Computed values

PBEsol on HSE06 geometries gives Ga on Al's site next to Ge on Al's site in wurtzite AlN [P63mc] (charge 0, spin 1/2, about Cs symmetry, nucleus: N with 3 Al at 1.86 to 1.89 Å and 1 Ge at 1.99 Å, 1.99 Å from the atom with the most spin) (remark: this charge is never the stable one) a ¹⁴N isotropic hyperfine coupling constant of 68.5 MHz, a nitrogen-14 anisotropic hyperfine parameter (A∥ − a)/2 of 4.77 MHz, a ¹⁴N quadrupole coupling constant e²qQ/h of 1.52 MHz and an integrated spin magnetization in the atom's Voronoi volume of 0.118 electrons.